DFT results

With HSE06 hybrid DFT, we obtain for BiRuO3F [Cc] a calculated lowest direct bandgap of 1.47 eV.
With r2SCAN+rVV10, we obtain for BiGeS4 [P-1] a calculated lowest direct bandgap of 1.74 eV.
Calculations on SnPO3Cl3 [C2/m] with HSE06 hybrid DFT yield a calculated lowest direct bandgap of 4.78 eV.
Calculations on LiVMoO6 [Cm] with HSE06 hybrid DFT yield a calculated lowest direct bandgap of 4.18 eV.
With HSE06 hybrid DFT, we obtain for CaMg3Te4 [R-3m] a calculated lowest direct bandgap of 2.25 eV and a calculated E_gap with SO coupling of 1.23 eV.
Calculations on Cu2VO5 [P-1] with r2SCAN meta-GGA yield a calculated lowest direct bandgap of 0.54 eV.
With HSE06 hybrid DFT, we obtain for Cu10W8O29 [C2/m] a calculated lowest direct bandgap of 1.05 eV and a calculated E_gap with SO coupling of 0.87 eV.
With r2SCAN meta-GGA, we obtain for Mg3ScN3 [R-3m] a calculated lowest direct bandgap of 2.07 eV.
With HSE06 hybrid DFT, we obtain for In2AlTe3 [C2/m] a calculated lowest direct bandgap of 1.61 eV.
With r2SCAN meta-GGA, we obtain for ScGaSiO5 [Cc] a calculated lowest direct bandgap of 4.34 eV.
Calculations on nitrogen dioxide (NO2) [P-1] with HSE06 hybrid DFT yield a calculated lowest direct bandgap of 2.77 eV.
With HSE06 hybrid DFT, we obtain for tetragonal cesium bifluoride a calculated lowest direct bandgap of 8.62 eV.
With HSE06 hybrid DFT, we obtain for Cr3B7O13Br [F-43c] a calculated lowest direct bandgap of 4.39 eV.
Calculations on Nb4Tc2O15 [C2/c] with r2SCAN meta-GGA yield a calculated lowest direct bandgap of 0.20 eV and a calculated E_gap with SO coupling of 0.08 eV.
With r2SCAN+U, we obtain for Ni2FeSbO6 [Pna21] a calculated lowest direct bandgap of 2.03 eV.
Calculations on Co2SiO4 [Fddd] with HSE06 hybrid DFT yield a calculated lowest direct bandgap of 4.23 eV.